crystal & case & functional & remark & result \\
\hline
amorphous oxide with a metal composition of In:Ga:Zn = 2:3:1 & O atom (bonded to 3 In and 1 Ga at 1.90 to 2.62 Å), quenched sample no. 2, free of defects & HSE06 on r2SCAN geometries & such values missed their lab check; a learned potential made the glass & C_Q (e²qQ/h) of ¹⁷O 4.39 MHz \\
amorphous In-Zn-O with In:Zn = 1:3 & O atom (bonded to 4 Zn at 1.91 to 2.05 Å), quenched sample no. 1, free of defects & HSE06 on r2SCAN geometries & such values missed their lab check; a learned potential made the glass & C_Q (e²qQ/h) of ¹⁷O -2.38 MHz \\
amorphous In-Ga-Zn oxide (In:Ga:Zn = 3:2:1) & O atom (bonded to 1 In and 2 Ga; 3.90 Å from the defect) at interstitial H (charge -1; as H on metal; nearest metals Ga at 1.8 Å, In at 2.0 Å, Zn at 2.4 Å, In at 2.5 Å and Ga at 2.8 Å) & r²SCAN & such values missed their lab check; a learned potential made the glass; usually not the lowest form at this charge; includes a lasting rearrangement of the glass & C_Q (e²qQ/h) of ¹⁷O 3.47 MHz; asymmetry parameter η of the electric field gradient tensor 0.69 \\
amorphous Ga-Zn oxide (Ga:Zn = 1:5) & O atom (bonded to 1 Ga and 2 Zn; 2.72 Å from the defect) at an O vacancy holding one H (charge -1; as H on metal; the missing O was bonded to 4 Zn; nearest metals Zn at 1.7 Å, Zn at 2.1 Å, Zn at 2.2 Å, Zn at 2.7 Å and Ga at 3.1 Å) & r²SCAN & such values missed their lab check; a learned potential made the glass; it may ionize in a larger cell; metals trap two of the electrons, and in HSE06 such forms are almost never as stable as charge +1 & C_Q (e²qQ/h) of ¹⁷O 4.56 MHz; asymmetry parameter η of the electric field gradient tensor 0.69 \\
amorphous In-Ga-Zn oxide (In:Ga:Zn = 2:1:1) & O atom (bonded to 1 In, 1 Ga and 2 Zn at 1.88 to 2.25 Å), defect-free, quenched sample 3 & r2SCAN with semicore states & such values missed their lab check; a learned potential made the glass; the sign means little, as η is near 1 & C_Q (e²qQ/h) of ¹⁷O -2.49 MHz \\
amorphous InGaZnO4 of low density (5.53 g/cm³) & O atom (bonded to 2 In and 1 Zn; 3.16 Å from the defect) at an O vacancy holding two H (charge 0; as two H on metals; the missing O was bonded to 3 In and 1 Ga; nearest metals Ga at 1.9 Å, In at 2.3 Å, In at 2.4 Å, In at 2.8 Å and In at 3.6 Å) & LAK on r2SCAN geometries & such values missed their lab check; a learned potential made the glass; includes a lasting rearrangement of the glass & C_Q (e²qQ/h) of ¹⁷O 5.00 MHz \\
amorphous Ga2O3 & O atom (bonded to 3 Ga; 2.45 Å from the defect) at an O vacancy holding one H (charge +1; as H on metal; the missing O was bonded to 3 Ga; nearest metals Ga at 1.7 Å, Ga at 1.8 Å, Ga at 2.4 Å, Ga at 3.0 Å and Ga at 3.1 Å) & HSE06 on r2SCAN geometries & such values missed their lab check; a learned potential made the glass; includes a lasting rearrangement of the glass & C_Q (e²qQ/h) of ¹⁷O 6.72 MHz \\
amorphous oxide with a metal composition of In:Ga:Zn = 4:2:3 & O atom (bonded to 2 In and 1 Zn at 1.87 to 2.14 Å), quenched sample no. 3, free of defects & LAK on r2SCAN geometries & such values missed their lab check; a learned potential made the glass & C_Q (e²qQ/h) of ¹⁷O 5.08 MHz \\
amorphous In-Ga oxide (In:Ga = 1:5) & O atom (bonded to 1 In and 2 Ga; 2.53 Å from the defect) at an O vacancy (charge 0; the missing O was bonded to 3 Ga; nearest metals Ga at 1.4 Å, Ga at 1.5 Å, Ga at 2.3 Å, Ga at 2.7 Å and Ga at 3.4 Å) & r²SCAN & such values missed their lab check; a learned potential made the glass; includes a lasting rearrangement of the glass & C_Q (e²qQ/h) of ¹⁷O 4.21 MHz; asymmetry parameter η of the electric field gradient tensor 0.82 \\
amorphous In-Ga-Zn oxide (In:Ga:Zn = 1:3:2) & O atom (bonded to 3 In and 1 Zn; 3.98 Å from the defect) at an O vacancy holding two H (charge 0; as two H on metals; the missing O was bonded to 1 In, 1 Ga and 2 Zn; nearest metals Zn at 1.7 Å, Ga at 1.9 Å, Zn at 2.3 Å, In at 2.4 Å and Zn at 3.5 Å) & r²SCAN & such values missed their lab check; a learned potential made the glass & C_Q (e²qQ/h) of ¹⁷O 1.72 MHz; asymmetry parameter η of the electric field gradient tensor 0.53 \\
amorphous In-Ga-Zn oxide (In:Ga:Zn = 4:1:1) & O atom (bonded to 3 In and 1 Zn; 2.89 Å from the defect) at an O vacancy (charge 0; the missing O was bonded to 4 In; nearest metals In at 1.6 Å, In at 2.0 Å, In at 2.2 Å, In at 2.6 Å and Ga at 3.7 Å) & r²SCAN & such values missed their lab check; a learned potential made the glass; it may ionize in a larger cell & C_Q (e²qQ/h) of ¹⁷O 1.39 MHz; asymmetry parameter η of the electric field gradient tensor 0.81 \\
amorphous In-Zn-O with In:Zn = 1:1 & O atom (bonded to 1 In and 3 Zn; 3.05 Å from the defect) at an O vacancy holding one H (charge +1; as H on metal; the missing O was bonded to 1 In and 3 Zn; nearest metals Zn at 1.7 Å, In at 2.2 Å, Zn at 2.4 Å, Zn at 2.5 Å and In at 3.3 Å) & LAK on r2SCAN geometries & such values missed their lab check; a learned potential made the glass & C_Q (e²qQ/h) of ¹⁷O -2.33 MHz \\
amorphous oxide with a metal composition of In:Ga:Zn = 2:2:1 & O atom (bonded to 2 In, 1 Ga and 1 Zn; 3.18 Å from the defect) at interstitial H (charge +1; as a hydroxyl; nearest metals In at 2.3 Å, Ga at 2.6 Å, In at 2.6 Å, In at 2.7 Å and Ga at 2.9 Å) & r²SCAN & such values missed their lab check; a learned potential made the glass & C_Q (e²qQ/h) of ¹⁷O 2.41 MHz; asymmetry parameter η of the electric field gradient tensor 0.57 \\
amorphous oxide with a metal composition of In:Ga:Zn = 1:1:2 & O atom (bonded to 1 In, 1 Ga and 1 Zn at 1.86 to 2.23 Å), quenched sample no. 1, free of defects & LAK on r2SCAN geometries & such values missed their lab check; a learned potential made the glass & C_Q (e²qQ/h) of ¹⁷O 4.62 MHz \\
amorphous In-Ga oxide (In:Ga = 1:1) & O atom (bonded to 2 In and 2 Ga; 2.71 Å from the defect) at an O vacancy holding one H (charge -1; as H on metal; the missing O was bonded to 1 In and 2 Ga; nearest metals Ga at 1.9 Å, Ga at 2.0 Å, In at 2.2 Å, In at 3.1 Å and Ga at 3.2 Å) & HSE06 on r2SCAN geometries & such values missed their lab check; a learned potential made the glass; it may ionize in a larger cell; metals trap two of the electrons, and in HSE06 such forms are almost never as stable as charge +1 & C_Q (e²qQ/h) of ¹⁷O -1.69 MHz \\
amorphous oxide with a metal composition of In:Ga:Zn = 3:1:2 & O atom (bonded to 2 In and 2 Ga; 2.69 Å from the defect) at interstitial H (charge -1; as H on metal; nearest metals Ga at 1.7 Å, In at 1.9 Å, Zn at 2.2 Å, Ga at 3.0 Å and In at 3.4 Å) & HSE06 on r2SCAN geometries & such values missed their lab check; a learned potential made the glass; the structure isn't a minimum in HSE06; usually not the lowest form at this charge & C_Q (e²qQ/h) of ¹⁷O -3.46 MHz \\